DFT results

Compound, Space group, Method, Remark, net magnetic moment μ [μ_B/atom]
BaCuSeF, Cmme, HSE06 hybrid DFT, -, 0.00
Na3Ni2AlO6, C2, r2SCAN+U, -, 0.00
LiCrS2, "R3m, No. 160", r2SCAN+rVV10, -, 0.00
K2Co3Se4, "Ibam, No. 72", r2SCAN meta-GGA, -, 0.00
Yb3Ga4Al5, "P4/mmm, No. 123", r2SCAN meta-GGA, -, 0.00
ScMoB4, "Cmmm, No. 65", r2SCAN meta-GGA, -, 0.00
MnCl, "P21/m, No. 11", r2SCAN+U+rVV10, -, 0.00
Ba2Cr5O10, "C2/m, No. 12", r2SCAN meta-GGA, the magnetic order is undecided, 0.47
La2TiAl3, "R-3m, No. 166", r2SCAN meta-GGA, -, 0.00
Rb2CuAuBr6, "C2/m, No. 12", HSEsol, -, 0.00
NaFeS2, "P41212, No. 92", r2SCAN meta-GGA, -, 0.00
1T-Nb2CS2, -, r2SCAN+rVV10, -, 0.00
RbAlBr4, Pnma, r2SCAN+rVV10, -, 0.00
YOsGe, "P4/nmm, No. 129", r2SCAN meta-GGA, -, 0.00
Th4Ir5Pd3, "Pmmm, No. 47", r2SCAN meta-GGA, -, 0.00
Cs3NiO2(O2)2, "P1, No. 1", r2SCAN+U, the magnetic order is undecided, 0.00
Sc2Pt5In4, P3m1, r2SCAN meta-GGA, -, 0.00
KAlS2, I-42d, r2SCAN+rVV10, -, 0.00
CsCuCd2Se3, P42/mmc, HSE06 hybrid DFT, -, 0.00
K3MoAsF5, C2/m, r2SCAN+U, -, 0.00
NdMnB2O8, P-1, r2SCAN+rVV10, 4f moments left out, 0.00
Zr6RhSb2, "P-62m, No. 189", r2SCAN meta-GGA, -, 0.00
Na2YSbS4, "P2/m, No. 10", r2SCAN meta-GGA, -, 0.00
cubic spinel CdCr2O4, -, r2SCAN meta-GGA, -, 0.00